Simulation summary

Q: What does r2SCAN give for MoSi2 (I4/mmm, no. 139) (C11b structure, in tension along [111], other stresses relaxed) (remark: past the first instability in r2SCAN)?
A: The frequency of the softest non-translational phonon mode in a small supercell under 12.5% tensile strain (negative values denote imaginary modes) is -1.13 THz and the frequency of the softest non-translational phonon mode in a small supercell under 15% tensile strain (negative values denote imaginary modes) is -2.32 THz.

Task: estimate the r2SCAN result for Ir (Fm-3m, no. 225) (in compression along [110], other stresses relaxed).
Answer: lowest normal-mode frequency of a small supercell at 8% compression strain (center-of-mass translations omitted, negative for an unstable mode) 2.11 THz and lowest normal-mode frequency of a small supercell at 10% compression strain (center-of-mass translations omitted, negative for an unstable mode) 1.20 THz